DFT results

Within r2SCAN+rVV10, the reaction C5H9O2* + H* → C4H10 + CO2* at a full inhibitor layer of pivalic acid (bound by tBuCOOH + NH2* → C5H9O2* + NH3; 3.4 per nm²) on non-crystalline Si3N4 with 4.3 surface NH2 and 4.3 surface NH per square nanometer (1.16 nm² of surface per supercell) (remark: an unconfirmed saddle; one patch of a glass that a learned potential made; the saddle may be that of another motion; the slab has a lower form) is found to have a Bader charge of the reacting N atom at the transition state of -1.46 e and a Bader charge of the reacting H atom at the transition state of 0.42 e.
The reaction [C6H5N]H* + HfCp2Me2 → [C6H5N]Hf(C5H5)2Me* + CH4 (HfCp2Me2 = bis(cyclopentadienyl)dimethylhafnium) at a full inhibitor layer of aniline (bound by aniline + OH* → C6H6N* + H2O; 4.2 per nm²), less one molecule per cell, on a-HfO2 with a surface OH coverage of 6.7 per nm² (1.19 nm² of surface per supercell) was studied in r2SCAN+rVV10 (remark: one patch of a glass that a learned potential made), where its Bader charge of the reacting N atom at the transition state equals -1.43 e, its Bader charge of the reacting H atom at the transition state equals 0.31 e, its Bader charge of the reacting Hf atom at the transition state equals 2.19 e and its Bader charge of the reacting C atom at the transition state equals -0.39 e.